Ge at the coincidence interface of Cu(111) with Ta-terminated trigonal Ta2N(0001), one solute atom per 0.72 nm², matched at 13:9 surface cells, rotated by 13.9°, Ta2N strained by -1.2% and -1.2% / r²SCAN (remark: this method missed its lab check; an idealized interface, with no sites tried inside the Ta2N; the conductor would break within itself first) / Rice-Wang change in the work of separation per solute atom (negative if embrittling) (solute on the Cu fracture surface) -0.49 eV / change in the work of separation per area (solute on the Cu fracture surface) -0.11 J/m²
pristine rutile SnO2(110), surface Sn atom (bonded to 5 O, and to O of the adsorbate; 1.5 Å below the adsorbate-free surface's top heavy atom; one of 2 alike) beside reacted hexafluoroacetylacetone (enol) (split into C5HF6O2 (on Sn) and H (on O)), θ = 0.78 nm⁻² / r2SCAN+rVV10 (remark: other products may be lower) / shortest bond length Sn-O 2.04 Å / longest bond length Sn-O 2.07 Å / bond length Sn-O (to the adsorbate) 2.11 Å
α-cristobalite SiO2(101) with 4.9 Q³ silanols/nm², O atom (in C4H13N2O3Si; bonded to O and C) of the adsorbed product of the step O-SiH(NMe2)2* + O3 → O-SiH(NMe2)(NMeCH2-OOOH)* (earlier: SiH(NMe2)3 binds at O-H and loses NMe2 as HNMe2), θ = 0.61 nm⁻² / PBEsol ΔSCF on r2SCAN+rVV10 geometries (remark: not checked against measurements; the product may have lower forms; less sure, as electrons probably drifted into a level that the hole pulls down) / core-level O 1s binding-energy shift (relative to O bonded to O in gaseous O3) -2.87 eV
Fe substituting for Ti with an associated O vacancy at the (100) 180° domain wall in the tetragonal phase of BaTiO3, a and b fixed to the SrTiO3 lattice, charge state +1, defect pair at (0.5, 0.5, 0.5) and (0, 0.5, 0.5) in the nonpolar parent cell, wall area 65 Å² per pair, wall kept planar during motion / PBEsol on r2SCAN+rVV10 geometries (remark: not checked against measurements; uncorrected for its images' field, which can attract the wall) / barrier for the wall to step through the defect (easier direction) 0.203 eV / barrier for the wall to step through the defect (harder direction) 0.234 eV / highest overall climb for the wall to pass the defect (easier direction) 0.376 eV / highest overall climb for the wall to pass the defect (harder direction) 0.384 eV
substrate-free film of 10 cation layers cut parallel to (11-20) from a wurtzite-type GaN crystal (P63mc), double-sided H2O adsorption, 3 per side per 29 Å² cell / r2SCAN+rVV10 (remark: not checked against measurements) / mean cation Bader charge in cation layer 1 (counted from the surface, mean of both faces) 1.81 e / mean cation Bader charge in cation layer 2 (counted from the surface, mean of both faces) 1.70 e / mean cation Bader charge in cation layer 3 (counted from the surface, mean of both faces) 1.63 e / mean cation Bader charge in cation layer 4 (counted from the surface, mean of both faces) 1.62 e / mean cation Bader charge in cation layer 5 (counted from the surface, mean of both faces) 1.62 e
amorphous In-Ga-Zn oxide (In:Ga:Zn = 1:4:1), O atom (bonded to 1 In, 2 Ga and 1 Zn; 2.94 Å from the defect) at interstitial H (charge +1; as a hydroxyl; nearest metals Ga at 2.4 Å, Ga at 2.4 Å, Zn at 2.4 Å, Ga at 2.8 Å and Zn at 3.1 Å) / LAK on r2SCAN geometries (remark: such values missed their lab check; a learned potential made the glass; the sign means little, as η is near 1) / quadrupole coupling C_Q of ¹⁷O 1.21 MHz
alpha-quartz germanium dioxide in P3_121, #152, Zn interstitial migration, path: the lowest for long-range travel along one line, charge +2 / r²SCAN (remark: a rival form or path lies close; not checked against measurements) / migration barrier at a hydrostatic volume change of -1.5% 0.183 eV / migration barrier at a hydrostatic volume change of +1.5% 0.193 eV / migration barrier at -2% biaxial strain in the (001) plane 0.194 eV / migration barrier at +2% biaxial strain in the (001) plane 0.177 eV / migration barrier at -1% strain under uniaxial stress along [100] in the most favourable orientation 0.168 eV / migration barrier at +1% strain under uniaxial stress along [100] in the most favourable orientation 0.185 eV
C54-type TiSi2(001), clean and reconstructed, after S adsorption at 0.6 nm⁻², reaction 1/2 S2(g) → S(surface), periodic surface cell, 1.57 nm² in area / RPBE//r2SCAN+rVV10 (remark: not checked against measurements; a rebuilt layer, which a real surface needn't reach) / mean reaction energy (from zero up to this coverage) -2.39 eV
bare Al(111), N atom (bonded to 2 C and Hf; one of 2 alike) of intact adsorbed Hf(NEtMe)4, coverage 0.69 per nm² / r2SCAN on r2SCAN+rVV10 geometries / Bader charge of N (ground state) -1.27 e
reaction Zr(CH3)2Cp2* → Zr(CH3)Cp2* + CH3* on Al-terminated D023-ZrAl3(110) / rev-vdW-DF2 (remark: this method puts whole depositions too far uphill) / reaction energy (each species adsorbed separately) -0.80 eV
hydroxylated monoclinic ZrO2(-111), with 4.5 bridging OH per nm², O atom (bonded to C and Si; one of 3 alike) of intact adsorbed (3-aminopropyl)triethoxysilane, coverage 0.75 per nm² / r2SCAN+rVV10 (remark: a bond of the surface opens) / bond length O-C 1.43 Å / bond length O-Si 1.64 Å / height above the adsorbate-free surface's top heavy atom 4.7 Å
α-Al2O3 in R-3c, Hf on Al's site next to a vacancy of Al, charge 0, spin 1, about C1 symmetry, nucleus: Al with 6 O at 1.84 to 1.99 Å, 3.38 Å from the atom with the most spin / r2SCAN on HSE06 geometries / quadrupole coupling eQVzz/h of ²⁷Al -1.82 MHz / net spin on the atom (in its Voronoi cell) -0.005 electrons
a-In–Ga–Zn–O with cation ratio In:Ga:Zn = 1:3:6, Ga atom (bonded to 4 O; 3.89 Å from the defect) at interstitial H (charge -1; as H on metal; nearest metals Zn at 1.6 Å, Zn at 1.7 Å, Zn at 2.8 Å, Zn at 2.8 Å and Ga at 2.9 Å) / HSE06 on r2SCAN geometries (remark: such values missed their lab check; a learned potential made the glass; usually not the lowest form at this charge; includes a lasting rearrangement of the glass; the sign means little, as η is near 1) / quadrupole coupling C_Q of ⁷¹Ga -10.6 MHz
orthorhombic (Pca2_1) Hf0.5Zr0.5O2(001) ferroelectric capacitor with Mo(110) electrodes at zero bias, 8 cation planes thick, ordered alloy, bcc Mo strained to fit the film, abrupt single-domain model, polarization counted from cubic fluorite, polarized from bottom to top, with one added O atom in the bottom electrode, one per 79 Å², neutral cell, planes counted from the interface that the polarization points away from / r2SCAN+rVV10 (remark: not checked against measurements) / out-of-plane polar cation-anion offset in cation plane 2 0.31 Å / out-of-plane polar cation-anion offset in cation plane 3 0.29 Å / out-of-plane polar cation-anion offset in cation plane 4 0.29 Å / out-of-plane polar cation-anion offset in cation plane 5 0.30 Å / out-of-plane polar cation-anion offset in cation plane 6 0.30 Å / out-of-plane polar cation-anion offset in cation plane 7 0.29 Å
adsorbed Mo atom on O-covered Mo(321) (O coverage 16.2 nm⁻²), slab area 1.11 × 10⁻¹⁴ cm² per cell / rev-vdW-DF2 / net Bader charge on the adsorbate 1.64 e / work function change on adsorption -1.29 eV / highest harmonic wavenumber of the adsorbate 330 cm-1
amorphous ternary oxide containing indium and gallium in a mole ratio of 1 to 2, Ga atom (bonded to 4 O at 1.84 to 1.89 Å) (the higher in coupling of 2 such), pristine, quenched model 4 / r2SCAN with semicore states (remark: such values missed their lab check; a learned potential made the glass) / quadrupole coupling C_Q of ⁷¹Ga 25.1 MHz
interstitial H near the Si(001)/HfO2 interface, 0.1 Å into the amorphous HfO2 from interface 2, the lower (001) face of Si against HfO2, bonded to 1 O at charge +1, bonded to 1 H at charge -1 / HSE06 (remark: one site in one model; its depth differs with its charge) / net spin moment (charge state +1) 0.00 μB / length of the H atom's shortest bond, to O (charge state +1) 0.961 Å / intrinsic atomic orbital (IAO) charge of the H atom (charge state +1) 0.40 e
tantalum nitride in Fm-3m, #225, freestanding 1.1-nm-thick (100)-oriented thin film, thickness of 5 atomic planes / PBEsol on rescaled r2SCAN geometries (remark: this method missed its lab check on elements' work functions) / work function 3.05 eV
reaction Rh(cod)(Cp)* → Rh(cyclo[CCH2CH2CHCHCH2CH2CH])(Cp)* + H* on Rh(211) precovered with 1.1 (Cp) per nm², 1.78 nm² cell, cod: 1,5-cyclooctadiene / harmonic transition-state theory on RPBE//rev-vdW-DF2 (remark: an adsorbate's ring lies on the surface, and has nearly left its metal; may be too fast, as any rise to the separated fragments isn't counted; the reactant is unbound in this method, so this means little) / log10 of the forward rate constant in s⁻¹ (200 °C) 3.7 / log10 of the forward rate constant in s⁻¹ (300 °C) 5.4 / log10 of the forward rate constant in s⁻¹ (400 °C) 6.5
m-hafnium oxide, C-on-O substitution paired with a Ti-on-Hf substitution (CO–TiHf), charge +1, spin 1/2, on the O site with 3 Hf at a mean 2.08 Å, about C1 symmetry, nucleus: Hf with 7 O at 2.02 to 2.34 Å, 3.12 Å from the atom with the most spin / PBEsol on HSE06 geometries (remark: this charge is never the stable one) / net spin on the atom (in its Voronoi cell) 0.018 electrons
NbI5* → NbI4* + I* over Si-terminated NbSi2(10-12) in the presence of 6.5 CH3 per nm², slab area 1.53 × 10⁻¹⁴ cm² per cell / optB88-vdW//rev-vdW-DF2 (remark: the same calculation in rev-vdW-DF2 missed its lab check on clean surfaces' barriers; the barrier may be far too high, as the path may not begin at the reactant's lowest pose; the surface itself rearranges; the layer rearranges into a higher form than its reference, and a lower one may exist; may include a further rebuilding of the surface; it binds differently on the clean surface) / energy of the transition state less that on the clean surface, both relative to the gas 4.14 eV
amorphous In-Ga oxide (In:Ga = 1:5), O atom (bonded to 3 Ga; 2.87 Å from the defect) at an O vacancy (charge +2; the missing O was bonded to 3 Ga; nearest metals Ga at 2.2 Å, Ga at 2.6 Å, Ga at 2.9 Å, Ga at 3.1 Å and Ga at 3.1 Å) / LAK on r2SCAN geometries (remark: such values missed their lab check; a learned potential made the glass) / quadrupole coupling C_Q of ¹⁷O 4.61 MHz
clean (110) surface of tungsten, Mo atom (bonded to 8 C, and to 4 W of the surface) of intact adsorbed Mo(C6H6)2, θ = 0.88 nm⁻² / r2SCAN ΔSCF on r2SCAN+rVV10 geometries (remark: not checked against measurements; partly dissociated, with a bond stretched by over 18%; less sure for a transition metal in a compound) / core-level Mo 3d5/2 binding-energy shift (relative to Mo bonded to 12 C in gaseous Mo(C6H6)2, after adding the adsorbate-free surface's work function) 0.28 eV / initial-state part of the Mo 3d5/2 shift (relative to Mo bonded to 12 C in gaseous Mo(C6H6)2, after adding the adsorbate-free surface's work function) 3.04 eV / final-state (screening) part of the Mo 3d5/2 shift (relative to Mo bonded to 12 C in gaseous Mo(C6H6)2, after adding the adsorbate-free surface's work function) -2.76 eV
wurtzite aluminum nitride, B-on-Al substitution paired with a Zr-on-Al substitution (BAl–ZrAl), charge -1, spin 1, about Cs symmetry, nucleus: N with 3 Al at 1.83 to 1.85 Å and 1 Zr at 2.40 Å, 2.4 Å from the atom with the most spin / HSE06 (remark: sensitive to the k-mesh) / principal ¹⁴N hyperfine value (smallest in size) 1.36 MHz / principal ¹⁴N hyperfine value (middle in size) 3.56 MHz / principal ¹⁴N hyperfine value (largest in size) 4.19 MHz / core-polarization part of the isotropic ¹⁴N hyperfine coupling -0.63 MHz